Simulation summary

| compound | method | result |
|---|---|---|
| Si(110)/SiO2 interface model D with one O atom hopping along Si(3+)-BH-Ge (BH replacing O, Ge replacing Si(3+), across #13, 137° Si-O-Si angle) | PET-MAD (a learned potential) | formation energy relative to the atom in crystalline Si -1.87 eV; energy change in the hop 1.03 eV |
| Tl jump along O–Hf–O at Si(001)/SiO2 with interface roughness (Hf replacing Si⁴⁺, around 20, Si–O–Si bond angles of 142° and 172°) | PET-MAD (a learned potential) | formation energy relative to the atom in crystalline Si -2.18 eV; migration barrier 4.84 eV |
| As hopping along Si²⁺-O-Sn(for Si³⁺) at a Si(110)/SiO2 interface, model A (across 30: Si-O-Si 151°) at +5.0% strain | r²SCAN (VASP, on a learned potential's structure, spin orbit: False) | formation energy relative to the atom in crystalline Si 3.57 eV; energy change in the hop -1.47 eV |
| C migration along Si³⁺-O-Si⁴⁺ at the Si(110)/SiO2 interface under -0.1% strain (model A, across site 7, Si-O-Si angle 134°) | PET-MAD (a learned potential) | formation energy relative to the atom in crystalline Si 4.33 eV; migration barrier 1.82 eV |
| Si jump along O-Si⁴⁺-O around site 8 (Si-O-Si bond angles of 129° and 153°) in Si(110)/SiO2 interface model A strained by +3.2% | PET-MAD (a learned potential) | formation energy relative to the atom in crystalline Si 3.54 eV; energy change in the hop -0.553 eV |
| Si¹⁺–O–Si⁴⁺ hop of thallium in model A of the interface between (110) silicon and SiO2 (crossing path 33, Si–O–Si bond angle of 160°) subjected to -3.8% strain | r²SCAN (VASP, on a learned potential's structure, mesh: 2, spin orbit: False) | formation energy relative to the atom in crystalline Si 0.687 eV; energy change in the hop 3.69 eV |
| Pb hopping along Ge(for Si⁰)-Si¹⁺-O at a Si(110)/SiO2 interface, model C (entry 45: Si-Si 2.39 Å, Si-O-Si 141°) at +3.2% strain | PET-MAD (a learned potential) | formation energy relative to the atom in crystalline Si 2.34 eV; energy change in the hop -1.56 eV |
| Tl hopping along O-Al(for Si⁴⁺)-O at a rough Si(001)/SiO2 interface (around 19: Si-O-Si 142° and 132°) | PET-MAD (a learned potential) | formation energy relative to the atom in crystalline Si -2.82 eV; migration barrier 0.0873 eV |
| Ge hopping along Si³⁺-O-Sn(for Si⁴⁺) at a Si(110)/SiO2 interface, model D (across 1: Si-O-Si 115°) | PET-MAD (a learned potential) | formation energy relative to the atom in crystalline Si -0.302 eV; energy change in the hop 1.99 eV |
| B hopping along Si⁰-Ge(for Si³⁺)-O at a rough Si(001)/SiO2 interface (entry 19: Si-Si 2.35 Å, Si-O-Si 140°) at +6.0% strain | PET-MAD (a learned potential) | formation energy relative to the atom in crystalline Si 1.08 eV; migration barrier 0.795 eV |
| N hopping along Si¹⁺-Al(for Si³⁺)-O at a Si(111)/SiO2 interface, model A (entry 29: Si-Si 2.34 Å, Si-O-Si 136°) at -1.2% strain | PET-MAD (a learned potential) | formation energy relative to the atom in crystalline Si -2.87 eV; energy change in the hop 6.75 eV |
| Pb atom jumping along Si(0)–Si(III)–O in Si(001)/SiO2 interface model A (entry 37, Si–Si = 2.33 Å, Si–O–Si = 143°) at strain ε = +3.0% | PET-MAD (a learned potential) | formation energy relative to the atom in crystalline Si 2.41 eV; energy change in the hop 1.56 eV |
| single As jump along O-Si-O (central Si in the +4 oxidation state) at the SiO2-on-Si(111) interface (model A, site no. 8, Si-O-Si bond angles 131° and 117°) | PET-MAD (a learned potential) | formation energy relative to the atom in crystalline Si 4.48 eV; energy change in the hop -0.597 eV |
| P hopping along O-Si⁴⁺-O at a Si(110)/SiO2 interface, model C (around 25: Si-O-Si 140° and 166°) | PET-MAD (a learned potential) | formation energy relative to the atom in crystalline Si 4.30 eV; energy change in the hop -1.83 eV |
| B atom diffusing along Si⁰–Si²⁺–O at the interface of SiO2 with (001)-oriented Si (model A, entry no. 32, Si–Si length 2.36 Å, Si–O–Si angle 142°) | PET-MAD (a learned potential) | formation energy relative to the atom in crystalline Si 1.88 eV; energy change in the hop 0.467 eV |
| Si hopping along Si¹⁺-Sn(for Si²⁺)-O at a Si(110)/SiO2 interface, model D (entry 71: Si-Si 2.49 Å, Si-O-Si 163°) at +2.0% strain | PET-MAD (a learned potential) | formation energy relative to the atom in crystalline Si 3.22 eV; energy change in the hop -2.12 eV |
| Si hopping along Si⁰-Ge(for Si²⁺)-O at a Si(110)/SiO2 interface, model D (entry 25: Si-Si 2.35 Å, Si-O-Si 134°) | HSE06 | formation energy relative to the atom in crystalline Si 2.68 eV; energy change in the hop -0.0694 eV |
| Si⁴⁺→O→Al hop of Na in Al-substituted a-SiO2 (Al on Si⁴⁺ site, model B, across no. 2, θ(Si–O–Si) = 117°) | PET-MAD (a learned potential) | formation energy relative to the atom in crystalline Si -5.71 eV; energy change in the hop -0.00317 eV |
| N hopping along O-Si⁴⁺-O in amorphous SiO2, model A (around 143: Si-O-Si 174° and 130°) | PET-MAD (a learned potential) | formation energy relative to the atom in crystalline Si 4.21 eV; energy change in the hop -0.391 eV |
| Ge hop along O–C_Si–O at Si(110)/SiO2 (model A, site 12, C at the Si⁴⁺ position, θ(Si–O–Si) = 131°, 129°) at strain ε = +4.0% | HSE06 | formation energy relative to the atom in crystalline Si 2.11 eV; energy change in the hop 0.0428 eV; migration barrier 2.46 eV |
| Sb hopping along Si²⁺-O-Si⁴⁺ at a rough Si(001)/SiO2 interface (across 27: Si-O-Si 160°) | PET-MAD (a learned potential) | formation energy relative to the atom in crystalline Si 3.35 eV; migration barrier 0.516 eV |
| Ar hopping along C(for Si⁰)-Si²⁺-O at a Si(001)/SiO2 interface, model A (entry 15: Si-Si 2.34 Å, Si-O-Si 138°) | HSE06 (VASP, on relaxed structures) | formation energy relative to the atom in crystalline Si -5.03 eV; migration barrier 0.236 eV |
| Pt hopping along Si²⁺-O-Si²⁺ at a Si(001)/SiO2 interface, model A (across 10: Si-O-Si 139°) | PET-MAD (a learned potential) | formation energy relative to the atom in crystalline Si 3.26 eV; migration barrier 0.258 eV |
| As migration along Si³⁺–O–Ge (Ge substituting for Si³⁺) at the Si(001)/SiO2 interface (model B, across bridge 6, Si–O–Si angle 137°) | r²SCAN (VASP, relaxed, arrangements: 3) | formation energy relative to the atom in crystalline Si 4.13 eV; energy change in the hop -0.554 eV |